Computed values

| Crystal | Space group | Case | Theory | Remark | Result | measured |
|---|---|---|---|---|---|---|
| CsTlSnCl6 | P312 | - | r2SCAN+rVV10 shifted to the HSE06 gap | - | refractive index at 589 nm (across c) 1.75; refractive index at 589 nm (along c) 1.71 | - |
| monoclinic Pt₂Ge₃ | P2₁/m, #11 | - | r2SCAN | - | unscreened plasma energy of free electrons 4.65 eV; least unscreened plasma energy over polarisations 3.30 eV; lowest plasmon 18.63 eV; plasmonic quality −ε1/ε2 at 633 nm 0.05; sunlight absorbed by an opaque piece 40 %; daylight through a 10 nm film 23 % | - |
| trigonal Tl₆O₂Se | P31m, #157 | - | r2SCAN+rVV10 | - | formation energy -0.56 eV/atom | - |
| orthorhombic HgSnSe | Cmcm, #63 | - | r2SCAN+rVV10 | - | states at Fermi level with spin-orbit coupling 0.07 per eV per atom | - |
| orthorhombic La₂MgZnTe₅ | Cmc2₁, #36 | - | r2SCAN+rVV10 | - | hole mass (along b) 0.39 m_e; hole mass (along c) 1.1 m_e; hole mass (along a) 1.4 m_e | - |
| orthorhombic Pd₂Au₂Sn | Imma, #74 | - | r2SCAN | - | electrons per atom (filled shells, Pd 4d) 9.4; band centre from the Fermi level (filled shells, Pd 4d) -2.81 eV; electrons per atom (filled shells, Au 5d) 9.7; band centre from the Fermi level (filled shells, Au 5d) -4.41 eV; electrons per atom (filled shells, Sn 5s) 1.5; band centre from the Fermi level (filled shells, Sn 5s) -7.75 eV | - |
| MgMnInO4 | P4122 | - | HSE06 | - | theoretical least direct gap 2.88 eV | - |
| monoclinic Li₃NpSn₂S₆ | C2/m, #12 | 119Sn Mössbauer effect | r2SCAN | - | isomer shift against CaSnO3 or SnO2 (Sn) 3.44 mm/s; quadrupole splitting (Sn) -0.08 mm/s; field gradient Vzz (Sn) 0.90 ×10²¹ V/m²; field gradient's asymmetry (Sn) 0.39 | - |
| Hf2ZrNiIr2Al3 | Amm2 | - | r2SCAN | - | interband ε2 (3 eV) 16; interband ε2 (5 eV) 11 | - |
| tetragonal CaAu₄Al₃ | P4/mmm, #123 | - | r2SCAN | - | field gradient Vzz (Ca) -0.49 ×10²¹ V/m²; field gradient's asymmetry (Ca) 0.00; quadrupole coupling size (Ca) 0.479 MHz; highest NQR line (Ca) 0.103 MHz | - |
| monoclinic PtGa₂I₄Cl₄ | C2/m, #12 | - | r2SCAN+rVV10 | - | volume 32.7 Å³/atom | - |
| tetragonal YScSb | I4/mmm, #139 | - | r2SCAN+rVV10 | - | states at Fermi level with spin-orbit coupling 0.84 per eV per atom | - |
| Hf2Cr3Al | R-3m | - | r2SCAN | - | log moment slope with log volume 1.95; hydrostatic bulk modulus 90.5 GPa | - |
| Tl2URu3O12 | P1 | - | r2SCAN | - | mean Bader charge (Tl) 0.96 e; mean Bader charge (U) 3.02 e; mean Bader charge (Ru) 2.20 e; mean Bader charge (O) -0.96 e | - |
| tetragonal YAgIn₂ | P4/mmm, #123 | - | r2SCAN | - | quadrupole coupling size (In) 229 MHz; highest NQR line (In) 38.2 MHz | - |
| triclinic SiOCl₂ | P1̄, #2 | - | r2SCAN+rVV10 | - | hole mass (at 20° from the normal to the bc plane) 3.8 m_e; hole mass (at 14° from [11−1]) 5.3 m_e; hole mass (at 13° from [011]) 11 m_e | - |
| orthorhombic Ca₃Ir₂Zn₉ | Immm, #71 | - | r2SCAN | - | elastic constant (C11) 141 GPa; elastic constant (C12) 42.6 GPa; elastic constant (C13) 71.3 GPa; elastic constant (C22) 108 GPa; elastic constant (C23) 45.8 GPa; elastic constant (C33) 104 GPa | - |
| hexagonal CoAuSe₂ | P6₃/mmc, #194 | - | r2SCAN | - | plasma frequency 0.44 eV; rms Fermi velocity 1.72 ×10⁵ m/s; resistivity times mean free path 470 ×10⁻¹⁶ Ω m²; lowest plasma frequency 0.39 eV; highest plasma frequency 0.52 eV; resistivity times mean free path along best axis 345 ×10⁻¹⁶ Ω m² | - |
| orthorhombic FeNbTe₂ | Pmna, #53 | - | r2SCAN+rVV10 | - | electrons per atom (filled shells, Te 5p) 4.3; band centre from the Fermi level (filled shells, Te 5p) -3.54 eV | - |
| cubic ScCoIrSn | F4̄3m, #216 | - | r2SCAN | - | nearest neighbours (Co–Sn) 2.75 Å; nearest neighbours (Sc–Co) 2.75 Å; nearest neighbours (Sc–Ir) 2.75 Å | - |
| AuGeSb | C2 | - | r2SCAN+rVV10 | - | states at Fermi level with spin-orbit coupling 0.03 per eV per atom | - |
| orthorhombic Na₂InF₅ | Cmcm, #63 | - | r2SCAN | - | bulk modulus 41 GPa | - |
| double hexagonal close-packed Ce | P63/mmc | - | r2SCAN | metallic, and in good metals electrons carry most of the heat | bulk over shear modulus 1.31; longitudinal sound speed 2.87 km/s; transverse sound speed 1.77 km/s; mean sound speed 1.95 km/s; Debye temperature 196 K; minimum lattice thermal conductivity 0.41 W/(m K) | Ce (Fm-3m): longitudinal speed of sound = 2.3 km/s (298 K), transverse speed of sound = 1.415 km/s (293 K), Debye temperature = 146 K (0 K) |
| K2AgClF6 | P-1 | - | r2SCAN | - | mean Bader charge (K) 0.92 e; mean Bader charge (Ag) 1.54 e; mean Bader charge (Cl) 0.29 e; mean Bader charge (F) -0.61 e | - |